DFT results

ordered Rb0.25K0.75Cl (#229) | r²SCAN+rVV10 | calculated band-gap energy 5.8 eV
Cl5 I3 N6 Zr6 (#1) | r²SCAN+rVV10 | cell volume per atom 22 Å³ per atom
Mn2AsBr (P-3m1) | r²SCAN+U+rVV10 | net spin moment 0.0 Bohr magnetons per atom
As2 Mg1 O10 Ti2 (#14) | DD-r²SCANH with spin-orbit coupling | calculated band-gap energy 6.4 eV
Ge1 Ni1 Ti1 (#62) | PBE | cell volume per atom 14 Å³ per atom
Cr2 Se6 V3 (#146) | r²SCAN | energy relative to competing phases 18 meV atom⁻¹
As2 Li2 Sr1 (#139) | PBE | net spin moment 0.0 Bohr magnetons per atom
Cu1 La2 Na1 Te6 (#129) | r²SCAN | formation energy -1.2 eV atom⁻¹
Pt1 U1 (#63), spin-unpolarized | r²SCAN | formation energy -0.5 eV atom⁻¹
Co2 K3 Ni4 Te6 (#71) | r²SCAN | cell volume per atom 24 Å³ per atom
Na2CdPb (Fm-3m) | r²SCAN | formation energy -0.1 eV atom⁻¹
Ni6Fe3Se4S4 (R3m) | PBE | largest atom-resolved magnetic moment 1.83 Bohr magnetons | magnetic polarization J 0.18 T
Al1 H1 Te1 (#71) | r²SCAN | formation energy -0.2 eV atom⁻¹
Cu1 Lu1 Se3 Sr1 (#63) | r²SCAN | cell volume per atom 24 Å³ per atom
Be2 Mg1 P2 (#164) | r²SCAN | formation energy -0.6 eV atom⁻¹
Cs1 Li1 O6 P2 (#121) | r²SCAN | net spin moment 0.0 Bohr magnetons per atom
Pb2CdWO6 (Fm-3m) | r²SCAN | electronic part of the relative permittivity at the r²SCAN level 6.19
CoFe2O2F4 (P21/c) | r²SCAN+U | largest atom-resolved magnetic moment 3.84 Bohr magnetons | magnetic polarization J 0.00 T | energy change from FM to the most stable non-FM ordering -151 meV per magnetic atom
RbYbSe2 (R-3m) | r²SCAN+rVV10 | bulk modulus 39 GPa
Sr3Zn5Al (P-62m) | r²SCAN | net spin moment 0.0 Bohr magnetons per atom
Mg1 Mn1 Te2 (#44) | r²SCAN+rVV10 | formation energy -0.8 eV atom⁻¹
CsCl (cesium chloride) (#38) | r²SCAN+rVV10 | net spin moment 0.0 Bohr magnetons per atom
Ni1 Rh2 Sn1 (#225) | PBE | calculated band-gap energy 0.0 eV
B3 Li5 Mg2 N6 (#156) | r²SCAN | density 1.98 g cm⁻³ | energy relative to competing phases 34 meV atom⁻¹ | cohesive energy per atom 4.66 eV atom⁻¹